Calculated properties

harmonic transition-state theory on rev-vdW-DF2 predicts that the reaction C2H5* + O* → CH3CH* + OH* on Ru(0001) (remark: this method missed its lab check on barriers) has a 200 °C forward rate constant per site at unit coverages, log10(k/s⁻¹) of 0.0, a 300 °C forward rate constant per site at unit coverages, log10(k/s⁻¹) of 2.3, a 400 °C forward rate constant per site at unit coverages, log10(k/s⁻¹) of 4.0 and a log10 of the reverse rate constant in s⁻¹ at 300 °C, per site at unit coverages of 3.9.

harmonic transition-state theory on rev-vdW-DF2 predicts that CH4* dissociation to CH3* and H* on the Al/Ni-terminated NiAl(110) surface at a preadsorbed Al coverage of 12.8 nm⁻² (in-plane cell area 0.94 nm²) (remark: this method missed its lab check on clean surfaces' barriers) has a base-10 logarithm of the forward reaction rate constant in s⁻¹ at 200 °C of -4.8, a base-10 logarithm of the forward reaction rate constant in s⁻¹ at 300 °C of -2.2, a base-10 logarithm of the forward reaction rate constant in s⁻¹ at 400 °C of -0.4 and a log10 of the reactive uptake coefficient per gas-surface collision at T = 300 °C of -13.3.

harmonic transition-state theory on optB88-vdW//rev-vdW-DF2 predicts that *CH3CO → *CH3C + *O over Ir(111) (remark: the same calculation in rev-vdW-DF2 missed its lab check on barriers) has a base-10 logarithm of the forward reaction rate constant in s⁻¹ at 200 °C of -3.2, a base-10 logarithm of the forward reaction rate constant in s⁻¹ at 300 °C of -0.4, a base-10 logarithm of the forward reaction rate constant in s⁻¹ at 400 °C of 1.5 and a log10 of the reverse rate constant in s⁻¹ at 300 °C, per site at unit coverages of -1.2.

harmonic transition-state theory on RPBE//rev-vdW-DF2 gives the reaction C2H5* → C2H4* + H* on Si/Ti-terminated Ti5Si3(0001) (remark: its magnetic state may differ from rev-vdW-DF2's; the program warned about an electronic state; the barrier may be too low, as DFT didn't follow the whole path) a base-10 logarithm of the forward reaction rate constant in s⁻¹ at 200 °C of 4.8, a base-10 logarithm of the forward reaction rate constant in s⁻¹ at 300 °C of 6.2, a base-10 logarithm of the forward reaction rate constant in s⁻¹ at 400 °C of 7.2 and a log10 of the reverse rate constant in s⁻¹ at 300 °C, per site at unit coverages of 0.2.

harmonic transition-state theory on r²SCAN+rVV10//rev-vdW-DF2 predicts that the reaction Rh(cyclo[CCHCHCHCH])(CH2CHCHCH2)* → Rh(CH2CHCHCH2)* + cyclo[CCHCHCHCH]* on Rh(111) (remark: the same calculation in rev-vdW-DF2 missed its lab check on barriers; the slab's lower magnetic state isn't used) has a base-10 logarithm of the forward reaction rate constant in s⁻¹ at 200 °C of 2.8, a base-10 logarithm of the forward reaction rate constant in s⁻¹ at 300 °C of 4.5, a base-10 logarithm of the forward reaction rate constant in s⁻¹ at 400 °C of 5.7 and a log10 of the reverse rate constant in s⁻¹ at 300 °C, per site at unit coverages of 12.5.

harmonic transition-state theory on r²SCAN+rVV10//rev-vdW-DF2 predicts that the reaction Al(CH3)I* → AlI* + CH3* on Al-terminated γ-TiAl(110) (remark: the same calculation in rev-vdW-DF2 missed its lab check on barriers; the slab's lower magnetic state isn't used) has a base-10 logarithm of the forward reaction rate constant in s⁻¹ at 200 °C of 7.9, a base-10 logarithm of the forward reaction rate constant in s⁻¹ at 300 °C of 8.7, a base-10 logarithm of the forward reaction rate constant in s⁻¹ at 400 °C of 9.2 and a log10 of the reverse rate constant in s⁻¹ at 300 °C, per site at unit coverages of 11.6.

harmonic transition-state theory on RPBE//rev-vdW-DF2 predicts that dissociation of adsorbed SiH2F into SiH2* and F* on Si-terminated t-MoSi2(112) (tetragonal) has a base-10 logarithm of the forward reaction rate constant in s⁻¹ at 200 °C of 2.4, a base-10 logarithm of the forward reaction rate constant in s⁻¹ at 300 °C of 4.1, a base-10 logarithm of the forward reaction rate constant in s⁻¹ at 400 °C of 5.3 and a log10 of the reverse rate constant in s⁻¹ at 300 °C, per site at unit coverages of 1.8.

harmonic transition-state theory on rev-vdW-DF2 predicts that loss of one Cl atom from adsorbed SiClOCH(CH3)2 to the surface, forming SiOCH(CH3)2* and Cl*, on Si-terminated TiSi2 (C54) (111) (remark: this method missed its lab check on barriers) has a base-10 logarithm of the forward reaction rate constant in s⁻¹ at 200 °C of 6.6, a base-10 logarithm of the forward reaction rate constant in s⁻¹ at 300 °C of 7.6, a base-10 logarithm of the forward reaction rate constant in s⁻¹ at 400 °C of 8.3 and a log10 of the reverse rate constant in s⁻¹ at 300 °C, per site at unit coverages of 10.1.